## amorphous SiO2 with a surface OH concentration of 4.1 × 10¹⁴ cm⁻², etch step (*O)3SiF + HBr(g) → (*O)2SiBrF + *OH (HBr breaking the Si-O back bond), Si site with initial bond lengths Si-F 1.58 Å and Si-O 1.60, 1.61, 1.63 Å, breaking the 1.63 Å bond, 1.45 nm² cell
HSE06-D3(BJ)//r2SCAN+rVV10 with a ωB97M-V cluster correction results
remark: not checked against measurements; one patch of a glass that a learned potential made; one site of one small amorphous model; the reference surface relaxed to a lower form; the surface is metastable, as it has a lower form
adsorption energy before reaction (negative if bound): -0.32 eV
reaction energy (from the separated reactants to the product): -0.59 eV